Relaxed structures from a DFT study of the gas-phase insertion AlF3 + SiF2 → Al(SiF3)F2

They can include metastable forms and fragments. Learned potentials proposed many of the starting structures.

A free molecule (1 Al, 5 F and 1 Si atoms, singlet), relaxed in ωB97X-D3(BJ):
7
pbc="F F F"
Al -0.664 0.536 0.533
F -1 0.571 2.138
F -1.463 1.479 -0.542
F 1.104 0.536 0.259
Si 1.363 -1.219 -0.415
F -0.494 -1.152 -0.039
F 1.154 -0.751 -1.933
